When SnBr4 on unpassivated, bare Cu(111) (coverage 1.14 per nm², reacted: split into SnBr2 (on Cu) and 2 × Br (on Cu), 2 Br-Sn bonds opened) is calculated with r2SCAN+rVV10, the shortest Sn-Cu bond length between adsorbate and surface is 2.60 Å and the shortest Br-Cu bond length between adsorbate and surface is 2.49 Å.